First-principles data

Task: estimate the r2SCAN+D4 result for PrTh (R-3m) (remark: 4f moments left out).
Answer: total magnetic moment per atom 0.00 μB per atom

Task: estimate the r²SCAN result for orthorhombic Ti6InBi (#38).
Answer: largest atomic magnetic moment 1.04 μ_B, saturation magnetic polarisation J_s 0.00 T, abs((N_↑ − N_↓)/(N_↑ + N_↓)) at E_F 0.00 % and FM stabilisation energy against the most favourable competing order -48 meV per magnetic atom